Simulation summary

Formula  Symmetry  System  Functional  Remark  Result
Al vacancy near the interface of pseudomorphic Al0.25Ga0.75N on GaN(0001)  -  1.0 Å from interface 2 into the Al0.25Ga0.75N facing the N-polar (000-1) face of GaN, bonded to 4 N  TASK  one site in one model; the defect moves or rebonds away from this site; the same calculation in HSE06 missed its lab check  defect transition level (+3/0) above E_V of GaN 0.11 eV
GaAs(110) (clean surface)  -  etch step *AsH + HCl(g) → Cl (on 1 Ga) + *AsH-H (HCl splitting its H-Cl bond; once the site has reacted with 1 HCl), simulation cell of 1.35 nm²  RPBE//r2SCAN+rVV10  not checked against measurements; a barrierless path may exist  ΔE‡ relative to the adsorbed reactants 0.77 eV; E_TS (relative to separated reactants) 0.61 eV; reverse barrier 0.55 eV
alpha-aluminum oxide  #167  complex formed by a F substitutional on O and an Y substitutional on Al, lowest-energy configuration for each charge state  r2SCAN meta-GGA  not checked against measurements  relaxation volume (charge state +1, electron reservoir at the VBM) 14.3 Å³; relaxation volume for q = +1, E_F at the CBM 22.2 Å³; slope of defect formation energy vs. (001) biaxial tensile strain, charge state +1, Fermi level at VBM -381 meV/%; strain derivative of the defect formation energy for uniaxial stress along [100] (tensile strain positive), charge state +1, E_F at the VBM, minimum over defect orientations -150 meV/%; maximum strain derivative of the defect formation energy over orientations, uniaxial tension along [100], charge state +1, Fermi level at the VBM -118 meV/%
ordered Ga0.5Al0.5Sb  #115  Zn substitutional on Al, ordered alloy  HSE06 hybrid DFT  not checked against measurements  most positive stable charge state 0.00 e; lowest charge state that is stable -1 e
monoclinic (P21/c) ZrO2 with Ho on 18.8% of the cation sites and compensating vacancies on 4.69% of the O sites  -  stress-free, one quasi-random Zr26Ho6O61 cell  r2SCAN+rVV10  -  volumetric mass density 6.258 g/cm3; effective polar vibrational mode frequency 336 cm-1
the reaction SiH2I2* → SiH2I* + I* on Si-terminated CoSi2(111) precovered with 3.4 (EtCp) per nm²  -  1.49 nm² cell  harmonic transition-state theory on optB88-vdW//rev-vdW-DF2  the same calculation in rev-vdW-DF2 missed its lab check on clean surfaces' barriers; the layer has a lower arrangement that the search missed; a lower path may have been missed; no saddle, and the path may rise further  log10 k_f(200 °C) in s⁻¹ -8.3; log10 k_f(300 °C) in s⁻¹ -4.4; log10 k_f(400 °C) in s⁻¹ -1.6; log10 of the probability of reaction per impinging gas molecule at 300 °C, provided the layer does not block it -16.1
amorphous In-Ga-Zn oxide (In:Ga:Zn = 4:1:1)  -  O atom (neighbours In at 2.13 Å (which has 6 O), In at 2.14 Å (6 O), In at 2.21 Å (6 O)), defect-free, quenched sample 1, 1 eV broadening, energy scale calibrated to ZnO's measured peak  r2SCAN with a full core hole  such values missed their lab check; a learned potential made the glass  oxygen K-edge photoabsorption onset (defined by σ reaching 0.25 Mb) 531.17 eV; O K-edge XAS centroid (528–548 eV) 537.77 eV; E_peak (O K-edge XAS, peak 1 of 2) 533.1 eV; energy of the 2nd of 2 peaks in the O K-edge XANES 536.7 eV
amorphous InGaZnO4 quenched at 3 K/ps  -  H atom (of a hydroxyl; nearest O at 0.972 and 2.20 Å; its O has Ga at 1.94 Å (which has 5 O), In at 2.29 Å (6 O), In at 2.62 Å (6 O)) at interstitial H (charge +1; as a hydroxyl; nearest metals Ga at 2.5 Å, In at 2.7 Å, Ga at 2.9 Å, In at 3.1 Å and Zn at 3.1 Å)  HSE06 on r2SCAN geometries  such values missed their lab check, which had only other elements; a learned potential made the glass  ²H quadrupolar coupling constant (C_Q) 0.283 MHz; EFG asymmetry parameter η 0.07
the reaction Rh(acac)(cod)* → Rh(cyclo[CCH2CH2CHCHCH2CH2CH])(acac)* + H* on Rh(211)  -  acac: acetylacetonate, cod: 1,5-cyclooctadiene  harmonic transition-state theory on RPBE//rev-vdW-DF2  an adsorbate's ring lies on the surface, and has nearly left its metal  log10(k_rev/s⁻¹) at 300 °C, per site at unit coverages 7.3
amorphous oxide of In and Zn in the atomic ratio 1:2  -  O atom (bonded to 1 In and 3 Zn; 3.04 Å from the defect) at an O vacancy (charge 0; the missing O was bonded to 2 In and 2 Zn; nearest metals In at 1.8 Å, Zn at 1.8 Å, Zn at 2.5 Å, In at 2.7 Å and Zn at 3.1 Å)  r2SCAN meta-GGA  such values missed their lab check; a learned potential made the glass  NQCC C_Q for ¹⁷O 1.93 MHz; EFG asymmetry parameter η 0.74
a single Zn adatom at a B step (with a triangular microfacet) of Ti(0001)  -  -  transition-state theory on RPBE with PBEsol's prefactor  the same calculation in r2SCAN+rVV10 missed its lab check on barriers; the prefactor is assumed, and may be tenfold off  per-path rate constant for interlayer exchange down the step at 25 °C 81000 s⁻¹; per-path rate constant for interlayer exchange down the step at 100 °C 2.6e+06 s⁻¹; per-path rate constant for interlayer exchange down the step at 250 °C 1.4e+08 s⁻¹; per-path rate constant for interlayer exchange down the step at 400 °C 1.2e+09 s⁻¹
the third transition state in the aqueous oxidation of the Si-Si bond of SiF3-SiH2SiH3 (a cluster model of silicon) by H2O2  -  3 further explicit waters, etchant at 1 mol/L, multistep oxidation; at this point: Si-O forms, Si-Si breaks, O-O breaks and H transfer  B3LYP-D4/C-PCM  -  r(Si–Si_leaving) 2.438 Å; abs(ν_imag) 340 cm-1
4H-SiC (11-20), clean  -  C atom (bonded to H and 2 C, and to Si of the surface; one of 2 alike) of intact adsorbed aniline, coverage 0.93 × 10¹⁴ cm⁻²  PBEsol ΔSCF on r2SCAN+rVV10 geometries  -  E_B(C 1s) (adsorbate-free surface E_vac = 0, calibrated to one experimental line) 289.57 eV; C 1s core-level shift with respect to the substrate line 1.47 eV
SiHCH3(ads) → CH3(ads) + SiH(ads) on ScSi(010) (Sc/Si termination, cell axes c < a < b)  -  -  harmonic transition-state theory on RPBE//rev-vdW-DF2  -  log10 k_f(200 °C) in s⁻¹ 8.0; log10 k_f(300 °C) in s⁻¹ 8.9; log10 k_f(400 °C) in s⁻¹ 9.6; log10(k_rev/s⁻¹) at 300 °C, per site at unit coverages 5.1
AlI2 adsorbed on Al/Cu-terminated η2-CuAl(001) (axes b < c < a)  -  -  rev-vdW-DF2  some starts fell apart, so it may be short-lived  shortest Al_ads–Al_surf distance 2.52 Å; nearest-neighbour Al_ads–Cu_surf distance 2.65 Å; nearest-neighbour I_ads–Al_surf distance 2.89 Å; adsorbate Al–I bond length 2.66 Å
amorphous oxide of Ga and Zn in the atomic ratio 5:1  -  O atom (neighbours Ga at 1.86 Å (which has 4 O), Ga at 1.89 Å (4 O), Zn at 1.99 Å (4 O); 2.47 Å from the defect) at an O vacancy (charge +2; the missing O was bonded to 2 Ga and 1 Zn; nearest metals Zn at 2.1 Å, Ga at 2.4 Å, Ga at 2.6 Å, Ga at 2.9 Å and Ga at 3.2 Å), broadened by 1 eV, energy scale aligned to the experimental peak of ZnO  r2SCAN with a full core hole  such values missed their lab check; a learned potential made the glass  oxygen K-edge photoabsorption onset (defined by σ reaching 0.25 Mb) 532.79 eV; O K-edge XAS centroid (528–548 eV) 538.46 eV; E_peak (O K-edge XAS, peak 1 of 3) 535.2 eV; energy of the 2nd of 3 peaks in the O K-edge XANES 539.7 eV; energy position of peak 3 of 3 in the O K-edge absorption spectrum 542.4 eV